Computed values

r²SCAN predicts that Co3CsO6 (space group P-31m, #162) has a theoretical density of 4.69 g/cm3, a decomposition energy (negative if stable) of -15 meV per atom and an energy of cohesion of 4.57 eV per atom.